First-principles data

We ran G0W0@ωB97X-D3(BJ)//ωB97X-D3(BJ) on gaseous Ir(EtCp)(C2H4)2 (name: (ethylcyclopentadienyl)bis(ethylene)iridium) (remark: not checked against measurements) and found that its binding energy of the occupied level numbered 1 from the HOMO, degenerate sets counted once is 7.4 eV, its binding energy of the occupied level numbered 2 from the HOMO, degenerate sets counted once is 7.7 eV, its binding energy of the occupied level numbered 3 from the HOMO, degenerate sets counted once is 8.0 eV, its binding energy of the occupied level numbered 4 from the HOMO, degenerate sets counted once is 8.9 eV, its binding energy of the occupied level numbered 5 from the HOMO, degenerate sets counted once is 9.0 eV and its binding energy of the occupied level numbered 6 from the HOMO, degenerate sets counted once is 10.3 eV.